Computed values

Within rev-vdW-DF2, SnAlZr₄ [I422] (remark: doubtful: it includes the strain energy of another functional's geometry) is found to have a ΔE_f of -0.41 eV/atom.
Cu₂SiSe₃ [Imm2] was studied in DFT-PBEsol, where its ΔE_f equals -0.27 eV/atom.
AlIn₂Hf [I4̄m2] was studied in DFT (LDA), where its ΔE_f equals -0.21 eV/atom.
TaCdN₂ [I4₁/amd] was studied in TM, where its ΔE_f equals -0.17 eV/atom.